formula  case  theory  remark  valence band maximum relative to the vacuum above [eV]  conduction band minimum relative to the vacuum above [eV]
an antiparallel bilayer of WSe2 in AbA CbC stacking  sites lettered from the bottom, anions in capitals  rev-vdW-DF2  not checked against measurements  -5.283  -3.861